First-principles data

- cubic Be2Al in #227: r²SCAN net spin moment 0.0 μ_B/atom
- MnPtO4 in P2/c: r²SCAN+U average volume per atom 10 Å^3/atom
- trigonal Sc6ZrTe9 in #162: r²SCAN formation energy -1.3 eV per atom
- CaMg4SnBi2 in P63/mmc: HSE06 formation energy -0.5 eV per atom
- K2TlSb in Fm-3m: r²SCAN+rVV10 formation energy -0.4 eV per atom
- triclinic SbAs7Cl20 in #1: rev-vdW-DF2 average volume per atom 31 Å^3/atom
- rhombohedral CdI in #166: r²SCAN+rVV10 formation energy -0.5 eV per atom
- monoclinic Mn3GeO8 in #6: Boltzmann equation in r²SCAN (remark: without scattering by spins) κL anisotropy (max/min) at 300 K from the r²SCAN phonon BTE 2.42, lowest directional κL at 300 K (r2SCAN, phonon BTE) 27.23 W/m-K, average lattice thermal conductivity at 300 K (r2SCAN) 40.7 W/m-K
- orthorhombic HfWRe2N6 in #20: HSE06 calculated minimum direct band gap 0.54 eV
- orthorhombic Na3Cu3SeS2 in #59: r²SCAN+rVV10 average volume per atom 17 Å^3/atom
- LiScAl2 in P4/mmm: r²SCAN+rVV10 average volume per atom 18 Å^3/atom
- Sr2In in Pnma, spin-orbit: if heavy: anisotropic Eliashberg theory in r²SCAN anisotropic Eliashberg Tc (r2SCAN, with any spin-orbit correction) 0.1 K